Formula; Symmetry; Case; expt.; Theory; Remark; Result
In2Ge2S5; Pna21; (401) surface; -; r2SCAN; -; γ_surf 0.4 J/m²
SrSi; P2₁2₁2₁, no. 19; -; SrSi (CrB type (CaSi isotype), Cmcm): density = 3.47 g/cm³ (single crystal, X-ray density); r2SCAN; -; "mass per unit volume 3.49 g cm⁻³; energy relative to competing phases 71 meV per atom; cohesive energy per atom 3.71 eV/atom"
ThNiGe; P4/nmm, no. 129; -; -; r2SCAN; -; "mass per unit volume 10.03 g cm⁻³; energy relative to competing phases 113 meV per atom; cohesive energy per atom 5.52 eV/atom; DOS(E_F) 0.60 per eV per atom"
ordered Zr₀.₅Ti₀.₅CuGe₀.₅Si₀.₅; I4mm, no. 107; -; -; r2SCAN; -; "mass per unit volume 6.73 g cm⁻³; energy relative to competing phases 34 meV per atom; cohesive energy per atom 5.02 eV/atom; DOS(E_F) 0.32 per eV per atom"
TlMoO₃ (310); Pm3̄m, no. 221; -; -; r2SCAN+rVV10; perhaps lowered by a distortion; γ_surf 0.8 J/m²
CsCl-type RbBr; Pm3̄m, no. 221; -; -; PBEsol; -; magnetic moment per atom 0.0 μ_B/atom
Ce2MgZr5N10; Cm; (010) surface; -; r2SCAN; -; γ_surf 2.2 J/m²
CrNbSe₅ (100); P2₁/m, no. 11; -; -; r2SCAN+rVV10; -; electron work function 4.9 eV
YBi2ScO8; C2/c; -; -; r2SCAN; -; magnetic moment per atom 0.0 μ_B/atom
Fr3SbTe3; R3m; (11-20) surface; -; band alignment in G0W0 (on r2SCAN's bands); about 1.4 eV more on a face of like energy; "G₀W₀ ionisation potential (IP) 3.81 eV; one-shot GW electron affinity at the most stable facet 1.25 eV"
HgZnBeTe₃ (310); C222₁, no. 20; -; -; r2SCAN+rVV10; -; ionization potential 5.4 eV
La15Pt44B16; I4/mmm; -; -; r2SCAN; -; magnetic moment per atom 0.0 μ_B/atom